DFT results

decomposition of surface-bound SiH2F to surface-bound SiHF and hydrogen adatom on Ru(0001) | optB88-vdW//rev-vdW-DF2 (remark: not checked against measurements; a bond is so stretched that an adsorbate may be little more than its pieces) | energy of reaction with all species adsorbed separately -0.17 eV
dissociation of adsorbed PO into adsorbed O and P on Mo(321) | RPBE//rev-vdW-DF2 (remark: not checked against measurements) | energy of reaction with all species adsorbed separately -1.42 eV
reaction hfac* + HI* → Hhfac* + I* on Rh(111), Hhfac: hexafluoroacetylacetone (enol), hfac: hexafluoroacetylacetonate | rev-vdW-DF2 (remark: not checked against measurements) | energy of reaction with all species adsorbed separately -1.96 eV
amorphous SiO2 with 4.1 OH per nm², reaction O-H* + Mo(NMe2)4 → O-Mo(NMe2)3* + HNMe2 (Mo(NMe2)4 = tetrakis(dimethylamido)molybdenum), 1.45 nm² cell | optB88-vdW//r²SCAN+rVV10 (remark: not checked against measurements; one patch of a glass that a learned potential made; the slab has a lower form) | reaction energy to the fully separated products, referenced to the separated reactants -1.35 eV